Relaxed structures from a DFT study of interstitial H in amorphous In-Y oxide (In:Y = 5:1)

They can include metastable forms and reference structures, such as a clean host or a free molecule. Learned potentials proposed many of the starting structures, and made any amorphous part.

A periodic cell (HIn50O90Y10, charge -1), relaxed in r2SCAN:
151
Lattice="12.6047 0 0 0 12.6047 0 0 0 12.6047" pbc="T T T"
In 1.745 7.967 0.145
O 3.92 8.295 0.092
In 10.615 8.716 0.104
O 4.556 11.767 0.171
O 8.905 1.863 0.316
In 10.582 3.236 0.336
In 2.13 4.235 0.348
In 8.072 5.95 0.566
O 7.334 4.024 0.895
O 4.242 4.747 0.862
O 7.348 11.995 0.926
O 1.044 0.377 1.042
O 1.615 6.12 1.13
In 4.973 6.816 1.12
O 8.974 7.871 1.094
In 7.63 9.739 1.072
O 10.041 5.088 1.277
In 12.102 5.916 1.334
O 11.75 10.04 1.291
In 3.581 10.183 1.257
O 4.209 1.525 1.384
In 5.579 3.137 1.581
O 5.642 9.825 2.015
O 6.791 6.72 2.129
O 9.938 12.455 2.055
O 1.888 8.954 2.192
In 11.97 0.621 2.286
O 10.918 2.467 2.301
Y 5.519 12.415 2.284
O 1.993 3.367 2.356
In 8.669 1.486 2.514
In 2.577 1.046 2.603
O 11.563 7.52 2.713
O 3.47 11.589 2.826
O 6.599 1.654 2.864
O 8.301 9.815 3.049
O 4.24 6.689 3.07
In 9.421 7.973 3.227
In 12.537 9.521 3.15
In 3.274 4.753 3.264
O 12.007 4.913 3.302
In 9.941 4.492 3.436
O 5.323 4.13 3.52
O 11.984 11.562 3.678
O 0.853 1.217 3.782
In 2.732 8.007 3.821
In 9.833 11.164 3.777
O 8.582 3.023 3.895
In 6.231 9.53 3.977
In 6.156 6.19 4.126
O 8.902 6.207 4.056
O 1.869 6.149 4.177
O 3.852 0.976 4.421
Y 0.465 3.315 4.4
O 10.59 9.323 4.421
O 6.1 11.59 4.416
O 9.098 0.292 4.613
In 12.368 6.626 4.566
In 6.534 2.997 4.848
O 0.782 8.545 4.841
O 4.122 9.165 4.782
O 6.94 7.971 5.027
O 2.574 3.693 5.087
Y 3.908 11.464 5.229
In 0.265 12.501 5.43
O 1.837 11.128 5.607
O 11.729 1.804 5.702
In 9.595 2.167 5.743
O 10.138 4.232 5.668
O 6.948 4.995 5.696
O 4.427 6.223 5.856
In 7.477 12.261 5.859
In 3.398 2.05 6.1
O 0.391 5.045 6.07
O 10.93 7.005 6.089
O 8.427 10.365 6.143
O 7.52 1.794 6.23
In 2.418 5.563 6.201
In 8.862 5.856 6.213
O 5.138 3.006 6.709
Y 10.375 9.269 6.663
O 11.838 11.078 6.662
In 4.385 8.117 6.795
In 1.096 9.522 6.755
O 1.525 1.379 6.91
O 5.31 10.002 6.887
In 7.244 8.907 7.117
O 2.336 7.766 7.214
H 6.264 7.334 7.338
O 4.116 12.602 7.317
Y 5.538 5.14 7.571
In 11.764 5.757 7.554
O 8.907 7.67 7.644
In 12.19 2.067 7.797
O 9.925 1.569 7.871
O 6.978 12.411 7.916
O 3.151 4.896 8.024
O 12.099 8.838 8.071
O 11.245 3.869 8.244
O 8.243 5.019 8.19
In 2.296 0.212 8.528
O 1.582 10.798 8.462
Y 5.758 1.824 8.597
In 5.341 11.193 8.602
O 9.829 10.891 8.806
In 11.95 11.092 8.839
In 8.784 0.183 8.903
O 4.649 7.136 8.921
In 9.348 3.387 8.977
O 12.532 0.477 9.118
O 0.644 6.004 9.174
In 2.634 6.676 9.249
O 6.918 9.481 9.175
O 3.586 1.787 9.278
O 5.475 3.966 9.412
O 0.729 2.972 9.539
O 10.839 6.106 9.505
In 2.708 3.58 9.596
In 8.837 6.54 9.593
O 7.82 2.148 9.706
O 4.185 10.076 9.949
Y 12.141 7.9 10.042
O 5.408 0.121 10.163
In 12.063 4.51 10.294
In 8.64 9.943 10.352
In 2.18 10.258 10.405
O 1.804 8.124 10.555
Y 5.336 8.379 10.65
O 9.753 8.199 10.658
O 12.352 10.167 10.739
O 2.071 12.479 10.738
O 10.565 3.064 10.825
O 8.258 12.088 10.782
O 3.019 5.192 10.928
Y 0.464 1.397 11.139
O 8.398 5.134 11.171
In 5.076 4.715 11.315
In 7.662 3.043 11.631
Y 3.88 1.027 11.688
O 2.304 2.576 11.739
In 6.33 11.671 11.678
O 6.802 9.608 11.773
O 5.575 2.676 11.895
O 6.021 6.51 11.85
O 11.434 0.269 12.148
O 12.188 7.412 12.321
O 12.489 4.229 12.434
O 9.365 10.318 12.408
O 1.936 10.147 12.485
In 0.172 11.256 12.58
In 9.415 12.405 12.573

A periodic cell (HIn50O90Y10, charge -1), relaxed in HSE06:
151
Lattice="12.6047 0 0 0 12.6047 0 0 0 12.6047" pbc="T T T"
O 3.909 8.306 0.134
In 10.591 8.706 0.091
In 1.743 7.976 0.15
O 4.57 11.783 0.172
O 8.916 1.869 0.296
In 10.582 3.254 0.342
In 2.121 4.221 0.359
In 8.077 5.945 0.596
O 7.336 4.017 0.88
O 4.226 4.728 0.871
O 7.352 11.997 0.913
O 1.03 0.341 1.046
O 1.596 6.117 1.094
In 4.95 6.787 1.11
O 8.97 7.874 1.107
In 7.63 9.761 1.075
In 3.587 10.194 1.246
O 10.043 5.09 1.3
In 12.1 5.923 1.339
O 11.736 10.011 1.29
O 4.211 1.526 1.398
In 5.582 3.138 1.569
O 5.654 9.859 2.024
O 9.936 12.468 2.043
O 6.766 6.686 2.115
O 1.883 8.957 2.198
In 11.973 0.623 2.28
O 10.939 2.454 2.266
Y 5.53 12.414 2.275
O 1.995 3.384 2.374
In 8.674 1.502 2.471
In 2.58 1.021 2.604
O 11.569 7.507 2.733
O 6.616 1.653 2.835
O 3.482 11.594 2.814
O 8.307 9.814 3.045
O 4.234 6.68 3.069
In 12.534 9.507 3.146
In 9.435 7.983 3.226
In 3.287 4.749 3.276
O 12.007 4.908 3.317
O 5.333 4.119 3.52
In 9.948 4.51 3.461
In 9.841 11.164 3.744
O 11.986 11.555 3.656
O 0.85 1.215 3.771
In 2.73 8.011 3.817
O 8.615 3.012 3.863
In 6.216 9.546 3.98
In 6.144 6.199 4.123
O 8.927 6.23 4.076
O 1.876 6.158 4.182
O 3.808 0.961 4.441
Y 0.496 3.316 4.386
O 10.581 9.331 4.419
O 6.092 11.593 4.434
O 9.124 0.256 4.631
In 12.378 6.625 4.578
In 6.572 3.012 4.834
O 0.778 8.552 4.838
O 4.101 9.174 4.786
O 6.892 7.976 5.013
O 2.586 3.705 5.092
Y 3.897 11.467 5.234
In 0.25 12.487 5.412
O 1.83 11.146 5.622
O 11.75 1.79 5.715
In 9.613 2.141 5.725
O 10.107 4.213 5.674
O 6.945 5.004 5.686
O 4.413 6.23 5.87
In 7.492 12.248 5.856
In 3.405 2.063 6.1
O 0.399 5.043 6.065
O 10.957 6.991 6.109
O 7.544 1.785 6.173
In 2.414 5.572 6.203
In 8.863 5.851 6.224
O 8.415 10.346 6.178
O 5.149 2.985 6.717
Y 10.373 9.261 6.659
O 11.844 11.07 6.659
In 4.368 8.119 6.803
In 1.089 9.53 6.757
O 5.305 9.98 6.909
O 1.555 1.418 6.95
In 7.235 8.892 7.13
O 2.325 7.772 7.21
H 6.267 7.314 7.346
O 4.107 12.577 7.336
Y 5.511 5.126 7.551
In 11.784 5.739 7.561
O 8.903 7.659 7.628
In 12.202 2.052 7.805
O 9.919 1.56 7.867
O 6.974 12.429 7.905
O 3.136 4.888 8.022
O 12.091 8.854 8.078
O 11.269 3.853 8.246
O 8.293 5.02 8.194
In 2.311 0.204 8.525
O 1.586 10.795 8.467
Y 5.749 1.84 8.632
In 5.342 11.199 8.599
O 9.838 10.917 8.826
In 11.955 11.09 8.835
In 8.77 0.184 8.9
In 9.354 3.372 8.936
O 4.623 7.157 8.916
O 12.543 0.468 9.115
O 0.648 5.996 9.181
O 6.929 9.48 9.185
O 3.589 1.803 9.301
In 2.631 6.669 9.256
O 5.503 3.983 9.392
O 10.859 6.113 9.502
O 0.703 2.96 9.594
In 2.668 3.572 9.582
In 8.864 6.538 9.594
O 7.822 2.165 9.703
Y 12.155 7.904 10.042
O 4.193 10.086 9.956
O 5.422 0.121 10.167
In 12.042 4.507 10.306
In 8.647 9.951 10.347
In 2.188 10.254 10.404
O 1.809 8.118 10.563
O 9.761 8.214 10.643
Y 5.341 8.389 10.643
O 12.373 10.168 10.729
O 2.109 12.477 10.72
O 10.464 3.169 10.836
O 8.26 12.09 10.78
O 3.011 5.153 10.911
Y 0.508 1.346 11.146
O 8.337 5.221 11.195
In 5.061 4.707 11.289
In 7.684 3.076 11.613
Y 3.898 1.04 11.689
In 6.335 11.667 11.675
O 2.296 2.55 11.779
O 5.925 6.514 11.829
O 6.798 9.613 11.781
O 5.588 2.694 11.878
O 11.444 0.243 12.119
O 12.175 7.427 12.325
O 12.469 4.239 12.435
O 9.361 10.321 12.404
O 1.935 10.151 12.483
In 0.152 11.222 12.588
In 9.423 12.409 12.557

A periodic cell (HIn50O90Y10, charge -1), relaxed in r2SCAN:
151
Lattice="12.6047 0 0 0 12.6047 0 0 0 12.6047" pbc="T T T"
In 9.421 12.393 0.013
In 1.827 7.943 0.113
O 3.993 8.256 0.087
In 10.708 8.785 0.083
O 4.592 11.745 0.153
In 2.067 4.243 0.342
O 8.881 1.877 0.379
In 10.607 3.237 0.353
O 7.043 4.28 0.424
In 8.228 5.996 0.714
O 4.233 4.695 0.821
O 7.337 11.964 0.893
O 1.134 0.345 1.051
In 4.961 6.747 1.095
In 7.652 9.741 1.086
O 1.725 6.141 1.203
O 9.089 7.926 1.158
O 11.822 10.061 1.314
In 3.643 10.155 1.25
O 4.204 1.53 1.386
O 10.006 5.051 1.383
In 12.171 5.978 1.387
In 5.616 3.116 1.546
O 5.676 9.795 2.017
O 6.775 6.715 2.116
O 9.893 12.39 2.105
In 11.966 0.545 2.215
O 1.909 8.986 2.168
Y 5.546 12.441 2.239
O 10.942 2.405 2.297
O 1.965 3.373 2.347
In 2.578 1.039 2.594
In 8.771 1.51 2.582
O 6.663 1.696 2.796
O 11.638 7.523 2.772
O 3.515 11.592 2.802
O 4.242 6.667 3.053
O 8.266 9.769 3.124
In 3.266 4.734 3.245
In 9.548 8.026 3.236
In 12.58 9.575 3.184
O 11.984 4.928 3.356
O 5.346 4.142 3.465
In 9.924 4.618 3.57
O 11.953 11.584 3.701
O 0.847 1.203 3.762
In 2.713 7.984 3.76
O 8.577 3.12 3.891
In 9.788 11.183 3.899
In 6.231 9.537 3.988
O 8.82 6.343 4.108
O 1.883 6.132 4.199
In 6.116 6.2 4.151
O 3.871 1.006 4.393
Y 0.475 3.291 4.374
O 10.652 9.349 4.439
O 6.099 11.616 4.376
O 9.103 0.418 4.588
In 12.415 6.626 4.641
O 4.07 9.208 4.698
In 6.518 3.054 4.843
O 0.819 8.546 4.842
O 2.59 3.68 5.066
Y 3.882 11.492 5.151
O 6.553 8.004 5.331
In 0.265 12.533 5.428
O 1.827 11.13 5.533
O 11.715 1.884 5.699
O 6.947 5.029 5.703
In 9.594 2.239 5.756
O 10.058 4.339 5.782
O 4.461 6.162 5.829
In 7.443 12.391 5.784
O 8.52 10.552 5.971
In 3.386 2.034 6.095
O 0.405 4.995 6.108
O 7.503 1.881 6.232
In 2.445 5.522 6.204
O 10.996 7.018 6.157
In 8.804 6.001 6.295
In 4.422 8.127 6.593
O 5.115 3.024 6.699
Y 10.429 9.268 6.671
In 1.14 9.534 6.735
O 11.853 11.115 6.653
O 5.313 10.028 6.844
O 1.493 1.371 6.873
In 7.296 9.231 7.08
O 2.391 7.755 7.177
O 4.09 0.048 7.276
O 8.784 7.864 7.328
Y 5.604 5.117 7.609
In 11.732 5.677 7.59
O 9.888 1.569 7.833
In 12.124 2.061 7.814
O 6.953 12.379 7.833
O 3.222 4.909 8.035
O 12.15 8.87 8.077
O 8.122 5.216 8.249
O 11.117 3.836 8.347
O 1.629 10.812 8.396
In 2.245 0.248 8.527
In 5.263 11.248 8.542
Y 5.713 1.787 8.559
O 4.882 7.198 8.604
In 8.764 0.138 8.849
O 9.824 10.857 8.757
In 11.965 11.061 8.824
In 9.13 3.44 8.859
O 12.521 0.446 9.098
O 6.948 9.607 9.131
O 0.657 5.954 9.157
In 2.705 6.684 9.158
O 3.561 1.81 9.277
O 0.712 2.955 9.439
O 5.597 3.909 9.437
O 7.768 1.992 9.577
In 2.63 3.592 9.573
O 10.803 6.109 9.573
O 4.172 10.044 9.85
Y 12.196 7.856 10.036
O 5.376 0.079 10.132
In 8.803 6.329 10.155
In 11.98 4.435 10.321
In 2.176 10.238 10.346
Y 5.412 8.448 10.444
In 8.703 9.907 10.366
O 1.916 8.082 10.498
O 10.024 8.34 10.674
O 12.482 10.172 10.714
O 2.085 12.428 10.701
O 8.303 12.073 10.777
O 9.033 4.24 10.867
O 3.067 5.194 10.87
Y 0.378 1.374 11.138
O 11.169 2.617 11.076
In 5.018 4.455 11.354
H 6.742 6.393 11.428
In 7.647 2.806 11.55
O 5.761 6.451 11.581
In 6.356 11.645 11.63
Y 3.812 0.962 11.688
O 2.255 2.596 11.718
O 6.826 9.557 11.744
O 5.581 2.439 11.887
O 11.48 0.141 12.319
O 12.302 7.465 12.361
O 2.046 10.103 12.442
O 12.465 4.458 12.503
O 9.35 10.317 12.456
In 0.305 11.214 12.591

A periodic cell (HIn50O90Y10, charge -1), relaxed in HSE06:
151
Lattice="12.6047 0 0 0 12.6047 0 0 0 12.6047" pbc="T T T"
In 9.438 12.391 0
In 1.825 7.954 0.121
O 3.978 8.253 0.143
In 10.684 8.774 0.09
O 4.598 11.759 0.149
O 8.895 1.874 0.363
In 10.623 3.24 0.373
In 2.061 4.234 0.355
O 7.038 4.276 0.409
In 8.22 5.987 0.732
O 4.234 4.689 0.801
O 7.338 11.969 0.883
O 1.105 0.307 1.086
In 4.943 6.725 1.098
In 7.65 9.763 1.08
O 1.721 6.142 1.183
O 9.075 7.923 1.171
In 3.648 10.164 1.243
O 11.815 10.04 1.314
O 4.193 1.531 1.392
O 9.996 5.042 1.391
In 12.181 5.989 1.396
In 5.606 3.118 1.534
O 5.685 9.818 2.016
O 6.751 6.678 2.117
O 9.905 12.396 2.091
In 11.969 0.542 2.242
O 1.902 8.994 2.18
Y 5.549 12.446 2.221
O 10.949 2.385 2.284
O 1.975 3.391 2.362
In 2.572 1.02 2.595
In 8.771 1.507 2.559
O 6.67 1.698 2.752
O 11.633 7.509 2.788
O 3.527 11.593 2.792
O 4.224 6.653 3.058
O 8.266 9.777 3.115
In 9.54 8.031 3.237
In 12.569 9.563 3.183
In 3.265 4.731 3.275
O 11.983 4.92 3.372
O 5.341 4.129 3.465
In 9.927 4.621 3.576
O 11.952 11.578 3.708
O 0.845 1.209 3.77
In 2.704 7.991 3.761
O 8.591 3.113 3.862
In 9.789 11.183 3.879
In 6.224 9.558 3.979
O 8.855 6.347 4.115
O 1.883 6.146 4.216
In 6.087 6.212 4.156
O 3.826 0.995 4.405
Y 0.486 3.293 4.388
O 10.638 9.353 4.431
O 6.088 11.623 4.384
O 9.105 0.406 4.57
In 12.414 6.622 4.653
O 4.055 9.209 4.706
In 6.547 3.08 4.831
O 0.805 8.551 4.845
O 2.591 3.691 5.083
Y 3.87 11.495 5.14
O 6.536 8.018 5.292
In 0.27 12.527 5.432
O 1.828 11.135 5.547
O 11.722 1.877 5.715
In 9.6 2.223 5.74
O 6.936 5.045 5.694
O 10.028 4.317 5.772
O 4.452 6.172 5.841
In 7.447 12.39 5.774
O 8.52 10.562 5.981
In 3.39 2.039 6.094
O 0.407 4.996 6.117
O 7.514 1.875 6.178
In 2.436 5.534 6.213
O 11.023 7.001 6.183
In 8.807 5.987 6.293
In 4.409 8.131 6.596
O 5.119 3.008 6.708
Y 10.439 9.262 6.66
In 1.134 9.54 6.741
O 11.87 11.107 6.656
O 1.509 1.381 6.882
O 5.325 10.004 6.863
In 7.302 9.231 7.06
O 2.39 7.763 7.182
O 4.081 0.03 7.286
O 8.785 7.871 7.25
Y 5.579 5.108 7.603
In 11.755 5.68 7.618
O 9.869 1.581 7.83
In 12.119 2.07 7.818
O 6.948 12.391 7.822
O 3.207 4.914 8.035
O 12.143 8.878 8.082
O 8.143 5.224 8.251
O 11.116 3.843 8.354
O 1.638 10.809 8.402
In 2.248 0.242 8.519
In 5.261 11.255 8.532
Y 5.698 1.794 8.585
O 4.87 7.194 8.602
In 8.749 0.147 8.847
In 9.12 3.44 8.837
O 9.836 10.891 8.773
In 11.971 11.061 8.823
O 12.526 0.449 9.077
O 6.987 9.582 9.12
O 0.658 5.969 9.164
In 2.705 6.686 9.166
O 3.556 1.816 9.287
O 0.706 2.966 9.441
O 5.593 3.92 9.427
O 7.757 1.997 9.572
In 2.618 3.59 9.565
O 10.821 6.105 9.617
O 4.19 10.038 9.844
Y 12.202 7.871 10.049
O 5.382 0.072 10.13
In 8.824 6.284 10.204
In 11.978 4.431 10.337
In 2.192 10.239 10.347
Y 5.453 8.458 10.407
In 8.721 9.92 10.363
O 1.927 8.082 10.508
O 10.044 8.367 10.677
O 12.514 10.177 10.698
O 2.105 12.433 10.685
O 9.043 4.196 10.843
O 8.306 12.075 10.776
O 3.069 5.172 10.852
Y 0.378 1.354 11.115
O 11.212 2.626 11.121
In 5.017 4.461 11.34
H 6.717 6.393 11.45
In 7.65 2.801 11.55
O 5.743 6.464 11.573
In 6.36 11.65 11.628
Y 3.812 0.97 11.682
O 2.233 2.583 11.739
O 6.824 9.574 11.739
O 5.577 2.449 11.872
O 11.488 0.101 12.254
O 12.301 7.488 12.377
O 2.049 10.11 12.443
O 12.459 4.485 12.52
O 9.344 10.319 12.46
In 0.292 11.192 12.596

A periodic cell (In50O90Y10), relaxed in r2SCAN:
150
Lattice="12.6047 0 0 0 12.6047 0 0 0 12.6047" pbc="T T T"
In 1.778 7.971 0.093
O 3.941 8.305 0.066
In 10.644 8.734 0.051
O 4.561 11.779 0.15
O 8.908 1.876 0.308
In 10.584 3.259 0.328
In 2.14 4.253 0.347
In 8.075 5.97 0.545
O 4.255 4.765 0.84
O 7.318 4.058 0.87
O 7.343 11.973 0.906
O 1.042 0.401 1.007
O 8.997 7.88 1.049
O 1.635 6.141 1.11
In 4.991 6.84 1.107
In 7.622 9.733 1.07
In 3.589 10.193 1.23
O 10.037 5.113 1.278
In 12.12 5.93 1.312
O 11.76 10.053 1.261
O 4.208 1.54 1.362
In 5.583 3.141 1.566
O 5.64 9.812 2.023
O 9.921 12.441 2.045
O 1.882 8.98 2.147
O 6.801 6.775 2.153
In 11.96 0.616 2.258
O 10.916 2.466 2.282
O 1.993 3.384 2.34
Y 5.525 12.424 2.26
In 8.692 1.506 2.512
In 2.571 1.063 2.572
O 11.594 7.532 2.687
O 6.61 1.66 2.846
O 3.467 11.613 2.793
O 4.247 6.702 3.056
In 12.548 9.556 3.126
O 8.261 9.751 3.082
In 3.283 4.76 3.25
In 9.496 7.974 3.152
O 11.986 4.938 3.29
In 9.909 4.553 3.431
O 5.331 4.142 3.504
O 11.963 11.577 3.665
O 0.846 1.226 3.753
In 2.709 8.012 3.755
In 9.803 11.168 3.787
O 8.572 3.062 3.876
In 6.224 9.511 3.991
In 6.154 6.18 4.125
O 8.839 6.288 4.071
O 1.873 6.156 4.154
O 3.856 1.006 4.392
Y 0.453 3.325 4.365
O 10.605 9.331 4.388
O 6.095 11.584 4.402
O 9.091 0.334 4.576
In 12.373 6.641 4.561
O 4.069 9.219 4.716
In 6.534 3.001 4.823
O 0.782 8.555 4.818
O 2.57 3.7 5.065
Y 3.881 11.504 5.171
O 6.593 7.987 5.347
In 0.25 12.519 5.407
O 10.143 4.265 5.636
O 1.822 11.146 5.571
O 11.724 1.826 5.681
In 9.6 2.199 5.727
O 6.961 5.007 5.695
O 4.456 6.188 5.823
In 7.463 12.318 5.817
O 0.4 5.065 6.043
In 3.39 2.06 6.082
O 10.918 7.019 6.099
O 8.48 10.432 6.055
O 7.525 1.827 6.224
In 2.433 5.562 6.17
In 8.873 5.87 6.217
In 4.413 8.14 6.605
Y 10.404 9.278 6.629
O 11.834 11.086 6.643
O 5.135 3.002 6.696
In 1.117 9.54 6.73
O 1.514 1.395 6.884
O 5.331 10.007 6.887
In 7.279 9.107 7.139
O 2.384 7.782 7.172
O 4.091 0.005 7.291
Y 5.556 5.098 7.546
In 11.8 5.766 7.544
O 8.753 7.676 7.584
In 12.188 2.082 7.778
O 9.925 1.579 7.852
O 6.973 12.395 7.884
O 3.189 4.923 7.999
O 12.118 8.839 8.033
O 11.245 3.885 8.225
O 8.26 5.031 8.189
O 1.591 10.819 8.438
In 2.273 0.251 8.516
Y 5.762 1.839 8.598
In 5.28 11.242 8.574
O 4.884 7.186 8.652
O 9.822 10.883 8.771
In 11.952 11.102 8.818
In 8.781 0.186 8.877
In 9.362 3.389 8.982
O 12.531 0.49 9.103
O 0.7 6.013 9.144
In 2.73 6.723 9.149
O 6.944 9.482 9.173
O 3.585 1.821 9.252
O 5.511 3.971 9.402
O 0.741 2.989 9.513
O 10.869 6.135 9.476
In 2.714 3.622 9.589
In 8.857 6.54 9.593
O 7.833 2.147 9.697
O 4.212 10.064 9.925
Y 12.202 7.904 10.006
O 5.402 0.133 10.146
In 12.085 4.532 10.276
In 8.663 9.958 10.352
In 2.207 10.28 10.373
O 1.886 8.133 10.482
O 9.769 8.208 10.618
Y 5.389 8.373 10.584
O 12.361 10.161 10.709
O 2.071 12.504 10.722
O 10.609 3.063 10.816
O 3.103 5.28 10.85
O 8.259 12.09 10.761
Y 0.451 1.424 11.126
O 8.435 5.124 11.161
In 5.11 4.716 11.314
In 7.67 3.042 11.622
Y 3.878 1.047 11.673
O 2.318 2.633 11.701
In 6.328 11.663 11.652
O 6.057 6.526 11.834
O 6.799 9.597 11.754
O 5.586 2.674 11.88
O 11.431 0.264 12.124
O 12.221 7.425 12.282
O 12.496 4.258 12.425
O 1.95 10.151 12.443
O 9.361 10.319 12.403
In 0.188 11.266 12.548
In 9.411 12.409 12.564
